Calculated properties

With r2SCAN meta-GGA, we obtain for tetragonal Ir₂ZnAl [P4/mmm, #123] a calculated density of 14.73 g/cm3, a formation energy ΔEcp relative to the most competing phases of -2 meV atom⁻¹, a crystal binding energy relative to isolated atoms of 5.49 eV atom⁻¹ and a total density of states (TDOS) at EF of 0.21 per eV per atom.